Calculated properties

With PBEsol + Landauer transport, we obtain for Mo-for-Si substitution at the (131) twin boundary of C54-TiSi2 (2.74 solute atoms per nm², with a the shortest axis and c the longest) (remark: the same calculation in r2SCAN missed its lab check on pure metals' clean boundaries; may not be converged) a specific resistance added to the clean boundary's of 0.38 fΩ m², a specific resistance of 2.30 fΩ m², a mean electron reflection probability of 58.9 % and a Landauer conductance per area of 0.2561 ×10¹⁵ S/m².

Calculations on gaseous MnCp(CO)(NCMe) (name: (acetonitrile)(carbonyl)(cyclopentadienyl)manganese) with PBE0-D3(BJ)//ωB97X-D3(BJ) (remark: a ground state's spin is unsure) yield an electronic energy of the quintet relative to the triplet of 0.29 eV.

With HSE06 on r2SCAN+rVV10 geometries, we obtain for beryllium and titanium co-doped zinc blende GaN, 12.5 at.% Be and 12.5 at.% Ti on the cation sublattice (stress-free, one quasi-random Ga36Be6Ti6N48 cell) (remark: this method missed its lab check) a theoretical band gap (counting any defect levels) of 3.28 eV.

Calculations on a C atom (in C12H33HfN4, which has no bond to the surface; bonded to 3 H and N; C-N 1.45 Å; one of 3 alike) of reacted Hf(NEtMe)4 (turned into C12H33HfN4 (with H from the slab, with no bond to the surface)) on Ru(0001)-(1×1)-H with H in all fcc hollows (coverage 0.63 per nm²) with PBEsol ΔSCF on r2SCAN+rVV10 geometries (remark: its lab check passed, but had no case like this; other products may be lower; the hole is probably overscreened in this small cell; a charge-transfer final state, so the main line may lie higher) yield a core-level C 1s binding energy (from the Fermi level, calibrated to one measured line) of 286.98 eV.

With r2SCAN-D4/SMD//B3LYP-D4, we obtain for the aqueous oxidation of the Si-Si bond of SiH(OH)-SiH2 in the ring SiH(OH)(SiH2)3 (a cluster model of amorphous silicon) by HO2⁻ (3 further explicit waters, etchant at 1 mol/L, multistep oxidation) (remark: this method missed its lab check) a Gibbs energy barrier at 25 °C (largest rise from the reactants or any minimum reached first, even off the path) of 26.7 kJ/mol.

With r2SCAN molecular dynamics, we obtain for the recoil ejection of SiHCl from the surface of Si0.5Ge0.5(100)-(2×1):H surface (initially one H per dimer atom) with HCl added at a coverage of 3.3 nm⁻² (kick along the outward normal to the group SiHCl as a whole, which has 2 Si-Ge bonds to the surface and whose Si lies 3.49 Å below the highest atom, 1.22 nm² cell at 0 K, one trajectory after a recoil of 5.953 eV) a largest displacement in the slab (as the SiHCl comes clear) of 0.94 Å.

With RPBE//rev-vdW-DF2, we obtain for the elementary step Al(CH3CH(CH2)CH3)F* → Al(CH3CH(CH2)CH3)* + F* on Al-terminated D0_23 ZrAl3(110) an activation barrier from the adsorbed reactant of 0.33 eV.

With DFT (r2SCAN), we obtain for polar orthorhombic (Pca21) HfO2 with Ce on 12.5% of the cation sites (clamped to the polar phase's (001) plane at 0% biaxial strain, in its own lowest orientation, one quasi-random Hf28Ce4O64 cell) (remark: not checked against measurements) a theoretical band gap (counting any defect levels) of 2.26 eV.

Calculations on CO decomposition (CO* → C* + O*) on Ni/Si-terminated NiSi(111) predosed with 8.6 CO per nm² (1.16 nm² cell) with rev-vdW-DF2 (remark: not checked against measurements; the layer rearranges into a higher form than its reference, and a lower one may exist; the surface itself rearranges) yield a reaction energy (each species adsorbed separately) of -1.26 eV.

With RPBE//rev-vdW-DF2, we obtain for the reaction NbH3Cp2* → NbH2Cp2* + H* on Si-terminated NbSi2(10-12) precovered with 4.9 I per nm² (2.05 nm² cell) (remark: the surface itself rearranges; the reactant is unbound in this method, so this means little) an activation barrier from the adsorbed reactant of 0.89 eV.

Calculations on the aqueous cleavage of the Si-Si bond of SiH2(SiH3)-SiH3 (a cluster model of silicon) by F⁻ (4 further explicit waters, etchant at 1 mol/L, associative path) with PBE0-D3(BJ)/SMD//B3LYP-D4 (remark: this method missed its lab check; the change with temperature is unreliable) yield a log10 of the Eyring rate per bond in s⁻¹ (80 °C, 1 mol/L of etchant) of -4.8.

Calculations on a Zr atom (bonded to 3 N and 2 C, and to 2 O of the surface) of intact adsorbed ZrCp(NMe2)3 on hydroxylated (-111) face of monoclinic-phase ZrO2 bearing 4.5 bridging OH groups per square nanometer (coverage 0.75 per nm²) with r2SCAN ΔSCF on r2SCAN+rVV10 geometries (remark: its lab check passed, but had no case like this; partly dissociated, with a bond stretched by over 18%; a bond of the surface opens; less sure for a transition metal in a compound) yield a core-level Zr 3d5/2 binding-energy shift (relative to the substrate's own line) of -0.41 eV, an initial-state part of the Zr 3d5/2 shift (relative to the substrate's own line) of -0.06 eV and a final-state (screening) part of the Zr 3d5/2 shift (relative to the substrate's own line) of -0.35 eV.

Calculations on the aqueous-phase reaction of Al(OH)2(NHAlF(OH)(H2O))(H2O) with HCl to give Al(OH)2(NH2)(H2O) and AlFCl(OH)(H2O) (undissociated molecules at 1 mol/L in pure water, no explicit solvent) with DLPNO-CCSD(T)/CBS//B3LYP-D4 plus ωB97M-V/SMD solvation (remark: checked against only a few measurements) yield a Gibbs energy of reaction at 25 °C of -71.9 kJ/mol.

Calculations on a defect pair of La incorporated on the Al sublattice and Zr incorporated on the Al sublattice (La_Al–Zr_Al) in alpha-alumina (charge +2, spin 1/2, about C1 symmetry, nucleus: O with 3 Al at 1.87 to 1.94 Å, 1 O at 2.09 Å and 1 La at 2.21 Å, 2.09 Å from the atom with the most spin) with hybrid DFT (HSE06) yield an isotropic ¹⁷O hyperfine coupling a of -76.2 MHz, an axial ¹⁷O hyperfine coupling b (A∥ = a + 2b) of -62.9 MHz, a quadrupole coupling eQVzz/h of ¹⁷O of -5.51 MHz, a field-gradient asymmetry η of 0.32, a net spin on the atom (in its Voronoi cell) of 0.365 electrons and a net s spin on the atom (in its PAW sphere) of 0.012 electrons.

With HSE06 on r2SCAN geometries, we obtain for an O atom (bonded to 2 In, 1 Ga and 1 Zn; 3.23 Å from the defect) at an O vacancy holding one H (charge -1; as H on metal; the missing O was bonded to 3 In; nearest metals In at 1.9 Å, In at 2.2 Å, In at 2.2 Å, Zn at 3.5 Å and Zn at 3.5 Å) in a-InGaZnO (In:Ga:Zn = 3:1:2) (remark: such values missed their lab check; a learned potential made the glass; it may ionize in a larger cell; metals trap two of the electrons, and in HSE06 such forms are almost never as stable as charge +1; includes a lasting rearrangement of the glass) a quadrupole coupling C_Q of ¹⁷O of -2.37 MHz.

Calculations on a defect pair of a C-on-Si antisite defect and N incorporated on the C sublattice (C_Si–N_C) in zincblende silicon carbide (3C polytype, charge +1, C3v symmetry, atom: the defect's C, with 3 C as neighbours) with DFT (r2SCAN) yield an on-site force constant (stiffest axis, with all other atoms held) of 29.8 eV/Å², an on-site force constant (middle axis, with all other atoms held) of 29.3 eV/Å² and an on-site force constant (softest axis, with all other atoms held) of 17.7 eV/Å².